First-principles data

a free-standing (101) film of 6 cation layers cut from polar orthorhombic (Pca21) ZrO2 (polar axis c, with 1 × (OH⁻ added on the positive face and H⁺ added on the negative face) per 37 Å² cell) was studied in HSE06 on r²SCAN+rVV10 geometries (remark: not checked against measurements; sensitive to the arrangement of H), where its difference in vacuum energy level, positively poled face minus negatively poled face equals 0.03 eV and its ionisation energy change ΔIE from the bare film (bulk band-edge reference, two-face average) equals -0.33 eV.
an unsupported 6-cation-layer (001) slab cleaved from ferroelectric o-HfO2 (Pca21) (polar axis c, in-plane lattice relaxed, with areas as cut, with 1 × (OH⁻ added on the positive face and H⁺ added on the negative face) per 26 Å² cell) was studied in PBEsol on r²SCAN+rVV10 geometries (remark: not checked against measurements; sensitive to the arrangement of H), where its difference in vacuum energy level, positively poled face minus negatively poled face equals 0.13 eV.
an unsupported 8-cation-layer (101) slab cleaved from ferroelectric o-Hf0.5Zr0.5O2 (Pca21) (spontaneous polarization along c, Hf/Zr/Hf/Zr plane sequence, 1 NH2⁻/37 Å² added to the + face, 1 H⁺/37 Å² to the − face) was studied in LDA on r²SCAN+rVV10 geometries (remark: not checked against measurements; sensitive to the arrangement of H), where its difference in vacuum energy level, positively poled face minus negatively poled face equals 0.31 eV.